Computed values

MgScCu2, (10-10) film, about 11 Å thick (on the ordered crystal's own axes), with Au for the outermost Cu
functional: DFT-PBEsol
WF: 4.05 eV